formula; symmetry; system; theory; remark; result
interstitial O₂ molecule in a-InGaZnO of composition In:Ga:Zn = 1:1:4; -; next to a void, where at charge 0 it settles as molecular O₂ in the triplet state, one O lacking metal bonds and the other forming a 2.30 Å bond to Zn; HSE06; "a learned potential made the glass; not checked against measurements, and a related check on crystals missed; one site in one model; includes a lasting rearrangement of the glass"; defect correlation energy U_eff 0.30 eV
pair of neutral Os atoms in vacuum; -; vs. E_cm, classical scattering on the repulsive part of V(r), lowest state found; scalar-relativistic MP2; "not checked against measurements; far from CCSD(T), as second order isn't enough"; transport cross section at 100 eV 5.13 Å²
a free-standing (111) film of 10 cation layers cut from monoclinic (P21/c) Hf0.5Zr0.5O2; -; Hf and Zr in alternate planes, bare; one-shot HSE06 on r2SCAN+rVV10 orbitals and geometries; "not checked against measurements; the k-mesh can miss a band edge"; "E_vac − E_VBM at the surface with the higher E_vac 7.92 eV; ionization energy of the surface with the lower vacuum level 7.87 eV; E_EA on the high-vacuum-level side of the film 2.58 eV; electron affinity relative to the lower of the film's two vacuum levels 2.53 eV; theoretical energy gap (counting any surface states) 5.34 eV"
alpha-aluminum oxide; R-3c, no. 167; Ru_Al, M_tot = 2 μ_B at q = -3, M_tot = 1 μ_B at q = -4, metastable state at q = -3; DD-r2SCAN; "one charge is never the lowest (negative U); an unsure charge correction; such values missed their lab check"; reorganization energy in charge state -3, from the optimized geometry of charge state -4 3.29 eV
N on O's site in amorphous InGaZnO4 of low density (5.53 g/cm³); -; at an O site originally bonded to Zn at 1.84 Å, Zn at 1.87 Å, In at 2.11 Å; DD-PBE0; "a learned potential made the glass; not checked against measurements, and a related check on crystals missed; one site in one model; may include the glass's own relaxation"; "transition level (+/−) below E_c 1.15 eV; transition level (+/−) above E_v 2.57 eV"
(01-12) facet of InF₃; -; reaction In* + 3 F* + 2 SiCl4(g) → In vacancy + InFCl2(g) + 2 SiFCl3(g) at a top In atom (originally bonded to 6 F), lateral cell area of 1.17 nm²; ωB97M-V//r2SCAN+rVV10; r2SCAN+rVV10 missed its lab check on which materials etch; overall ΔE per removed atom 2.53 eV
amorphous oxide with a metal composition of In:Ga:Zn = 1:3:2; -; "O atom (bonded to 2 Ga and 1 Zn; 3.81 Å from the defect) at interstitial H (charge +1; as a hydroxyl; nearest metals Zn at 2.4 Å, In at 2.5 Å, In at 2.8 Å, Ga at 2.9 Å and Zn at 2.9 Å)"; r2SCAN; "such values missed their lab check; a learned potential made the glass"; "¹⁷O C_Q 4.77 MHz; asymmetry parameter of the nuclear quadrupole interaction 0.76"
polar orthorhombic (Pca21) ZrO2 with La on 6.25% of the cation sites and compensating vacancies on 1.56% of the O sites; -; (001) film at 0% biaxial strain, one quasi-random Zr30La2O63 cell; r2SCAN; not checked against measurements; "mean static k value at fixed strain 27.1; out-of-plane static dielectric constant at fixed strain 29.8; ε_∞ (mean) 4.98; static dielectric constant along the long a axis at fixed strain 23.0; static relative permittivity ε_r along the b axis at constant strain 28.4; static relative permittivity ε_r along the polar c-axis at constant strain 29.8"
monoclinic zirconium dioxide; P2₁/c, no. 14; Nᵢ, ground-state configuration in each charge state; HSE06; not checked against measurements; "Ω_rel for q = +1 with E_F at the valence-band maximum 2.4 Å³; defect relaxation volume in charge state +1 at E_F = E_CBM 1.8 Å³; change in formation energy per unit tensile biaxial strain in the (001) plane for charge state +1 with the Fermi level at the valence band maximum -74 meV/%; slope of defect formation energy vs. tensile strain, uniaxial stress along [100], charge +1, Fermi level at the valence band edge 13 meV/%"
Al(110) surface carrying 4.4 adsorbed hydrogen atoms per nm², with no termination before adsorption; -; lateral cell area of 0.90 nm²; r2SCAN+rVV10; a rebuilt layer, which a real surface needn't reach; "average Bader charge before modification on lifted surface Al bonded to 4 added H -0.07 e; mean q_Bader(Al) after modification, lifted surface Al bonded to 4 added H atoms 1.87 e; bond length d_avg before modification (unbroken backbonds to Al neighbors, lifted surface Al coordinated to 4 added H) 2.822 Å; post-modification mean bond distance of intact back bonds to Al for lifted surface Al coordinated by 4 added H 2.869 Å"
nickel monosilicide; Pnma, no. 62; bound Cl–vacancy pair, with the vacancy on the Ni site,, Cl coordinated by 5 Ni and 1 Si, one Si displaced from its site onto the Ni sublattice, vacancy formation energy included, Cl referenced to Cl₂ gas and removed Ni to elemental Ni; RPBE on rescaled r2SCAN geometries; not checked against measurements; "energy of solution ΔE_sol (ZPE not included) 4.73 eV; E_sol incl. r2SCAN ZPE 4.76 eV"
the reaction IrO(Me-amd)* → IrO* + Me-amd* on Ir(111); -; Me-amd: N,N'-dimethylacetamidinate; harmonic transition-state theory on optB88-vdW//rev-vdW-DF2; the same calculation in rev-vdW-DF2 missed its lab check on barriers; "log10 of the rate constant of the forward reaction in s⁻¹ at 200 °C 11.7; log10 of the rate constant of the forward reaction in s⁻¹ at 300 °C 11.9; log10 of the rate constant of the forward reaction in s⁻¹ at 400 °C 12.0; log10 of the backward rate constant in site⁻¹ s⁻¹ at 300 °C and unit coverages 7.4"
the gas-phase ion-pair formation e⁻ + CuCl(C2Me2) → CuCl⁻ + MeC≡CMe⁺ + e⁻; -; C2Me2: 2-butyne; PBE0-D3(BJ)//ωB97X-D3(BJ); not checked against measurements; thermodynamic threshold energy at 0 K 9.54 eV
gaseous TeO(OH); -; name: hydroxooxotellurium; ωB97M-V without VV10//ωB97X-D3(BJ); not checked against measurements; mean static electronic polarisability 6.69 Å³
Au2InGa2; P63/mmc; -; TASK; not checked against measurements; "ρ₀λ product along a (constant mean free path approximation) 10.4 ×10⁻¹⁶ Ω m²; ρλ along the c axis at constant λ 20.2 ×10⁻¹⁶ Ω m²; direction-averaged ρ₀λ product (constant mean free path approximation) 12.4 ×10⁻¹⁶ Ω m²"
wurtzite AlN(0001) slab between two IrAl(110) contacts held at equal potential; -; 8 cation planes thick, CsCl-type IrAl strained to fit the film, abrupt single-domain model, polarized from bottom to top, with one N moved from the film's outermost layer into the electrode at the bottom interface, one per 83 Å², neutral cell; LDA on r2SCAN+rVV10 geometries; "not checked against measurements; the electrode is strained by up to 5.8%; an electrode reconstructed"; reaction energy for nitrogen transfer from the film into the electrode 3.05 eV
pristine Pt(111); -; "H2O adsorbed on a full inhibitor layer of (dimethylamino)trimethylsilane (bound by SiMe3(NMe2) → SiC5H14N* + ½ H2; 1.8 per nm²), lateral cell area: 1.67 nm²"; transition-state theory on rev-vdW-DF2//r2SCAN+rVV10; r2SCAN+rVV10 missed its lab check on layers' densities and losses; "E_a(molecular desorption, 250 °C) in the Arrhenius rate law 0.21 eV; log10 of the molecular desorption rate constant in s⁻¹ at 150 °C 12.4; log10 of the molecular desorption rate constant in s⁻¹ at 250 °C 12.9"
SiCl4 adsorbed on bare RuAl(110); -; coverage 1.00 per nm², intact; r2SCAN+rVV10; at best metastable, as a reacted form is lower in r2SCAN+rVV10; "shortest Cl_ads–Ru_surf bond distance 2.61 Å; largest Si-Cl bond length change, adsorbed minus free molecule 0.026 Å"
an extra Na atom in amorphous GeO2; -; charge +1, mean over cells' lowest sites; r2SCAN; a learned potential made the glass; "QTAIM charge of Na 0.91 e; total magnetic moment 0 Bohr magnetons"
CH₃CCH(a) → CH₃CC(a) + H(a) on the Ru(10-11) facet; -; -; harmonic transition-state theory on RPBE//rev-vdW-DF2; -; "log10 of the rate constant of the forward reaction in s⁻¹ at 200 °C 9.3; log10 of the rate constant of the forward reaction in s⁻¹ at 300 °C 10.0; log10 of the rate constant of the forward reaction in s⁻¹ at 400 °C 10.5; log10 of the backward rate constant in site⁻¹ s⁻¹ at 300 °C and unit coverages 5.7; log10 of the reactive sticking coefficient at 300 °C 0.0"
H-terminated GaN(000-1); -; neutral O atom on N's site, H adatoms at 0.75 per surface atom, 1.05 nm² cell; r2SCAN+rVV10; "its electronic state is in doubt; the polar slab has an unscreened field"; Bader charge of the O atom (in the top atomic layer (a threefold site)) -1.36 e
α-quartz silicon dioxide; -; Se_O, M_tot = 1 μ_B at q = -1, M_tot = 0 μ_B at q = -2, metastable state at q = -2; HSE06; "one charge is never the lowest (negative U); it has rearranged away from the named sites; other motions may carry the capture; one vibration describes it poorly; such barriers missed their lab check, and real ones can be far lower"; nonradiative hole capture barrier in the Marcus approximation, charge state -2 before capture 2.39 eV
amorphous oxide with a metal composition of In:Ga:Zn = 5:1:3; -; O atom (neighbours Ga at 1.84 Å (which has 5 O), In at 2.10 Å (5 O), In at 2.11 Å (5 O)), no defects, quench #4, broadening = 1 eV, energy calibrated to expt. ZnO peak; r2SCAN with a full core hole; "not checked against measurements; a learned potential made the glass"; "O K-edge σ_abs at peak 1 of 3 0.98 Mb; maximum cross-section σ_max of O K-edge absorption peak 2 of 3 0.91 Mb; peak absorption cross section σ_peak at the oxygen K edge (3rd peak out of 3) 0.83 Mb"
oxygen–copper neutral-atom pair in isolation; -; lowest-lying state found, central collision (b = 0), energy in the centre-of-mass frame; scalar-relativistic LDA; not checked against measurements; "classical turning point at 1 eV 1.258 Å; classical turning point at 3 eV 1.214 Å; classical turning point at 10 eV 1.112 Å; classical turning point at 30 eV 0.960 Å; classical turning point at 100 eV 0.746 Å; classical turning point at 300 eV 0.558 Å"